Crystal	Symmetry	Theory	Transverse acoustic velocity v_T in polycrystalline form [km/s]	Debye temperature derived from elastic moduli [K]
Bi1 In5 Sb2 Sn1 Te1	P1, #1	DFT-PBEsol	1.707	172.3
Al1 C1 Ga1 La1 Mn2	P4mm, #99	DFT-PBEsol	3.904	525.8
ordered Hf0.75Ti0.25Se2	P1, #1	DFT-PBEsol	2.012	238.3
ordered In0.4Ga0.2Al0.4As	I-4m2, #119	DFT-r2SCAN	2.800	317.2